[r2SCAN+rVV10] Mg_5/SiO2(101) (α-cristobalite, 2.4 OSiMe3 nm⁻², 2.4 OH nm⁻²), lowest flat-lying form (remark: the flat form isn't level): shortest Mg-Mg distance within the cluster = 3.22 Å, shortest distance to a surface H atom = 2.93 Å, net Bader charge on the cluster = 0.18 e, net Hirshfeld spin moment on the cluster = 0.0 μB, adhesion energy against the free cluster frozen in this shape (positive if bound) = 0.47 eV